Computed values

InSb3Te6 (P21/m) by strained cells' stresses (r2SCAN+rVV10) → AMSET input longitudinal modulus 35 GPa